## UCoP2 (P4/nmm), +2% uniaxial strain along [001]
DFT-LDA results
remark: doubtful
E_strain: 1.891 meV atom⁻¹
uniaxial stress (tension positive): 0.984 GPa

## orthorhombic BeSiN₂ (Pna2₁), (010)-plane biaxial strain: -1.5%
PET-MAD-S 1.6 (machine-learned potential) results
E_strain: 6.843 meV atom⁻¹
average in-plane stress (σ_xx + σ_yy)/2 (tensile > 0): -8.820 GPa

## MoO3 (Cmcm), -1.6% biaxial strain in the (100) plane
r²SCAN+rVV10 results
E_strain: 5.073 meV atom⁻¹
average in-plane stress (σ_xx + σ_yy)/2 (tensile > 0): -3.882 GPa

## In₃GaP₃Sb (Cm), -3% [010] uniaxial strain
r2SCAN meta-GGA results
E_strain: 6.994 meV atom⁻¹
uniaxial stress (tension positive): -2.837 GPa

## SrTiV2O8 (P-3m1), +3.6% biaxial strain in the (11-20) plane, other dimensions held
GGA-PBEsol results
E_strain: 17.37 meV atom⁻¹
average in-plane stress (σ_xx + σ_yy)/2 (tensile > 0): 5.277 GPa

## BaNbS₃ (Pm3̄m), (001)-plane biaxial strain: +1%
PET-MAD-S 1.6 (machine-learned potential) results
E_strain: 2.188 meV atom⁻¹
average in-plane stress (σ_xx + σ_yy)/2 (tensile > 0): 1.467 GPa

## SiO₂ (P2₁2₁2₁), (010) biaxial strain, ε_∥ = +2%, ε_⊥ = 0
non-SCC DFTB (tight binding) results
E_strain: 1.489 meV atom⁻¹
average in-plane stress (σ_xx + σ_yy)/2 (tensile > 0): 0.877 GPa

## Sc₃GaAl₃N₇ (R3m), -1% [11̄00] uniaxial strain
PET-MAD-S 1.6 (machine-learned potential) results
E_strain: 1.219 meV atom⁻¹
uniaxial stress (tension positive): -4.104 GPa

## Cr₃Ge (Fm3̄m), (111)-plane biaxial strain: -1%
DFT-LDA results
remark: doubtful
E_strain: 3.211 meV atom⁻¹
average in-plane stress (σ_xx + σ_yy)/2 (tensile > 0): -4.576 GPa

## Fe₃As₂O₈ (P1̄), (001)-plane biaxial strain: -1%
PET-OMat-S (machine-learned potential) results
E_strain: 1.153 meV atom⁻¹
average in-plane stress (σ_xx + σ_yy)/2 (tensile > 0): -1.267 GPa

## Fe₆PtPdNi₂ (P4mm), (001) biaxial strain, ε_∥ = -4.5%, ε_⊥ = 0
MACE-MPA-0 (machine-learned potential) results
E_strain: 54.76 meV atom⁻¹
average in-plane stress (σ_xx + σ_yy)/2 (tensile > 0): -16.91 GPa

## Zr₂Ir₂Al₃Ga (Cm), (010)-plane biaxial strain: +1%
PET-OMat-S (machine-learned potential) results
E_strain: 1.888 meV atom⁻¹
average in-plane stress (σ_xx + σ_yy)/2 (tensile > 0): 1.775 GPa

## Mg₂Sc₂O₅ (P6₃/mmc), -4.5% [11̄00] uniaxial strain
rigid-ion Morse (force field) results
E_strain: 7.364 meV atom⁻¹
uniaxial stress (tension positive): -3.837 GPa

## Hf3TiFe8 (R3m), +1.5% biaxial strain in the (10-10) plane
PET-OMat-S (machine-learned potential) results
E_strain: 4.339 meV atom⁻¹
average in-plane stress (σ_xx + σ_yy)/2 (tensile > 0): 3.433 GPa

## Ca2Cu2ZnO2S2 (I4/mmm), -3% biaxial strain in the (100) plane
SevenNet-l3i5+D3(BJ) (machine-learned potential) results
E_strain: 15.38 meV atom⁻¹
average in-plane stress (σ_xx + σ_yy)/2 (tensile > 0): -6.178 GPa

## TaNbPd (P4/nmm), -4.5% biaxial strain in the (001) plane, other dimensions held
PET-OMat-S (machine-learned potential) results
E_strain: 103.7 meV atom⁻¹
average in-plane stress (σ_xx + σ_yy)/2 (tensile > 0): -23.90 GPa

## Zr₂TiV₆Mn₃ (Immm), -0.5% [001] uniaxial strain
MACE-MPA-0 (machine-learned potential) results
E_strain: 0.209 meV atom⁻¹
uniaxial stress (tension positive): -0.964 GPa

## BaZrPbO₅ (C2/c), (100)-plane biaxial strain: +1%
r2SCAN meta-GGA results
E_strain: 1.785 meV atom⁻¹
average in-plane stress (σ_xx + σ_yy)/2 (tensile > 0): 1.977 GPa

## Ti₃Pd₅ (P4/mmm), -1.2% [100] uniaxial strain
EAM (force field) results
E_strain: 0.058 meV atom⁻¹
uniaxial stress (tension positive): -0.104 GPa

## Sn₄Se₃SC₄N₄F₄ (Pm), (001)-plane biaxial strain: +1.5%
rev-vdW-DF2 results
E_strain: 0.894 meV atom⁻¹
average in-plane stress (σ_xx + σ_yy)/2 (tensile > 0): 0.528 GPa

## LaH₂Br (R3̄m), +0.75% [112̄0]/[0001] shear strain
PET-OMat-S+D3(BJ) (machine-learned potential) results
E_strain: 0.039 meV atom⁻¹
σ_shear: 0.086 GPa

## wurtzite GaAs, (112̄0) biaxial strain, ε_∥ = +3%, ε_⊥ = 0
GFN1-xTB (tight binding) results
E_strain: 16.98 meV atom⁻¹
average in-plane stress (σ_xx + σ_yy)/2 (tensile > 0): 3.523 GPa

## Pb₆S₂SeTe₃ (Pmmm), (001)-plane biaxial strain: +0.75%
r2SCAN meta-GGA results
E_strain: 0.999 meV atom⁻¹
average in-plane stress (σ_xx + σ_yy)/2 (tensile > 0): 0.671 GPa

## chalcopyrite CdSiAs2 (I-42d), +2% uniaxial strain along [001]
PET-OMAD-S (machine-learned potential) results
E_strain: 1.581 meV atom⁻¹
uniaxial stress (tension positive): 1.068 GPa

## Y₂C₃N₆ (C2/m), (001)-plane biaxial strain: +1.2%
r2SCAN meta-GGA results
E_strain: 1.605 meV atom⁻¹
average in-plane stress (σ_xx + σ_yy)/2 (tensile > 0): 1.999 GPa

## GaAl₅As₄Sb₂ (P3m1), +3.6% [0001]/[11̄00] shear strain
r2SCAN meta-GGA results
E_strain: 3.176 meV atom⁻¹
σ_shear: 1.128 GPa

## Cd₂LaRh (Cmcm), +3% [010] uniaxial strain
PET-OMAD-S (machine-learned potential) results
remark: doubtful: it relaxed to a cell whose proportions differ from the given one's by over 8%
E_strain: 4.423 meV atom⁻¹
uniaxial stress (tension positive): 1.849 GPa

## TiSn₃O₈ (Immm), (001)-plane biaxial strain: +2%
HSE06 hybrid DFT results
remark: doubtful: two programs disagree under PBEsol
E_strain: 15.17 meV atom⁻¹

## NaGaTe₂ (P4̄m2), (001)-plane biaxial strain: +0.5%
vdW-DF-C09 results
E_strain: 0.235 meV atom⁻¹
average in-plane stress (σ_xx + σ_yy)/2 (tensile > 0): 0.203 GPa

## Si5Ge3Sn2 (Cm), -1.5% uniaxial strain along [001]
r2SCAN meta-GGA results
E_strain: 2.642 meV atom⁻¹
uniaxial stress (tension positive): -2.324 GPa

## UAuCu₄ (F4̄3m), +0.8% [001] uniaxial strain
r2SCAN meta-GGA results
remark: not the ground state; doubtful
E_strain: -27.40 meV atom⁻¹
uniaxial stress (tension positive): 0.997 GPa

## Li₂AgAsSeS₃ (Cm), (100)-plane biaxial strain: +2.4%
MACE-MPA-0 (machine-learned potential) results
E_strain: 4.221 meV atom⁻¹
average in-plane stress (σ_xx + σ_yy)/2 (tensile > 0): 1.217 GPa